According to r²SCAN+rVV10 with HSE06 band edges, P42/nmc Zn3P2(100) on R3m BaTiO3(11-20) has a valence-band offset (Zn3P2 minus BaTiO3) of 3.16 eV and a conduction-band offset (Zn3P2 minus BaTiO3) of 0.67 eV.
According to r²SCAN+rVV10 with HSE06 band edges, a cubic C(111)/MgO(100) stack has a valence-band offset (C minus MgO) of 2.06 eV and a conduction-band offset (C minus MgO) of 0.67 eV.
According to r²SCAN+rVV10 with HSE06 band edges, Ia-3 Lu2O3(110) on Ia-3 In2O3(110) has a valence-band offset (Lu2O3 minus In2O3) of -0.08 eV and a conduction-band offset (Lu2O3 minus In2O3) of 3.03 eV.
At the r²SCAN+rVV10 with HSE06 band edges level, an Y2MoO6(010)/Rb2S(110) stack shows a valence-band offset (Y2MoO6 minus Rb2S) of -1.72 eV and a conduction-band offset (Y2MoO6 minus Rb2S) of -1.35 eV.
At the r²SCAN+rVV10 with HSE06 band edges level, a Ca4P2O(001)/Lu2O3(100) stack shows a valence-band offset (Ca4P2O minus Lu2O3) of 3.42 eV and a conduction-band offset (Ca4P2O minus Lu2O3) of -0.26 eV.
At the r²SCAN+rVV10 with HSE06 band edges level, R3m InGaZnO4(11-20) on R-3m Ca2AsI(0001) shows a valence-band offset (InGaZnO4 minus Ca2AsI) of -1.23 eV and a conduction-band offset (InGaZnO4 minus Ca2AsI) of -0.34 eV.
At the r²SCAN+rVV10 with HSE06 band edges level, a NaO(10-10)/AgGaTe2(110) stack shows a valence-band offset (NaO minus AgGaTe2) of -1.54 eV and a conduction-band offset (NaO minus AgGaTe2) of 1.37 eV.
At the r²SCAN+rVV10 with HSE06 band edges level, a GaGeTe(0001)/hexagonal MoTe2(0001) stack shows a valence-band offset (GaGeTe minus MoTe2) of 0.44 eV and a conduction-band offset (GaGeTe minus MoTe2) of 0.04 eV.
At the r²SCAN+rVV10 with HSE06 band edges level, a RuAs2(101)/BaO2(001) stack shows a valence-band offset (RuAs2 minus BaO2) of 1.75 eV and a conduction-band offset (RuAs2 minus BaO2) of -1.10 eV.
According to r²SCAN+rVV10 with HSE06 band edges, a ZnCN2(110)/BaPdS2(110) stack has a valence-band offset (ZnCN2 minus BaPdS2) of -1.20 eV and a conduction-band offset (ZnCN2 minus BaPdS2) of 2.52 eV.
According to r²SCAN+rVV10 with HSE06 band edges, a Ba3P14(010)/MnF2(100) stack has a valence-band offset (Ba3P14 minus MnF2) of 0.84 eV and a conduction-band offset (Ba3P14 minus MnF2) of -1.54 eV.
According to r²SCAN+rVV10 with HSE06 band edges, an AlF3(0001)/MnTe(10-12) stack has a valence-band offset (AlF3 minus MnTe) of -7.73 eV and a conduction-band offset (AlF3 minus MnTe) of 1.96 eV.
According to r²SCAN+rVV10 with dielectric-dependent hybrid r²SCAN band edges, a CuAlSe2(101)/ZnSiAs2(101) stack, lattice match 2 (remark: this method missed its lab check) has a valence-band offset (CuAlSe2 minus ZnSiAs2) of -0.99 eV and a conduction-band offset (CuAlSe2 minus ZnSiAs2) of -0.21 eV.
At the r²SCAN+rVV10 with HSE06 band edges level, a trigonal Si3N4(10-10)/Cu2ZnSnSe4(001) stack shows a valence-band offset (Si3N4 minus Cu2ZnSnSe4) of -1.25 eV and a conduction-band offset (Si3N4 minus Cu2ZnSnSe4) of 4.13 eV.
According to r²SCAN+rVV10 with HSE06 band edges, a RuGa2(010)/hexagonal CuI(10-10) stack has a valence-band offset (RuGa2 minus CuI) of 1.09 eV and a conduction-band offset (RuGa2 minus CuI) of -0.92 eV.
At the r²SCAN+rVV10 with HSE06 band edges level, a Ga2S3(010)/CuInO2(11-20) stack shows a valence-band offset (Ga2S3 minus CuInO2) of 0.09 eV and a conduction-band offset (Ga2S3 minus CuInO2) of 1.38 eV.